DFT results

At the DFT-r2SCAN level, Ir2MnHf3 in Cmmm, No. 65 shows a bulk modulus K of 208 GPa.
At the r2SCAN, with independent particles level, La3Pt4In7 in C2/m shows an extinction coefficient κ of the film at a wavelength of 193 nm of 1.90, a real part of the film's complex refractive index at 193 nm of 1.28 and a thickness giving an optical density (OD) of 3 at a wavelength of 193 nm of 58 nm.